{"compound": "NaLiSrSiO4", "space_group": "I-4", "system": "-3% biaxial strain in the (001) plane", "method": "evGW0@r2SCAN", "calculated E_gap [eV]": 7.63}
{"compound": "Rb2Ag2SeTe", "space_group": "P-6m2", "system": "-3% biaxial strain in the (10-10) plane, other dimensions held", "method": "HSE", "calculated E_gap [eV]": 0.68}
{"compound": "ScAl4Sb2P3", "space_group": "P1", "method": "r²SCAN", "remark": "doubtful", "conduction-band effective mass [m0]": 0.57}
{"compound": "NiC2N2SeS", "space_group": "Cm", "method": "r2SCAN+rVV10", "average S nearest-neighbor distance [Å]": 1.646, "average Se nearest-neighbor distance [Å]": 1.793}